crystal & symmetry & functional & basal-plane ρλ [10⁻¹⁶ Ω m²] & ρ × λ parallel to the c axis [10⁻¹⁶ Ω m²] \\
\hline
AlWCAs & No. 156 & r2SCAN & 13.99 & 4.737 \\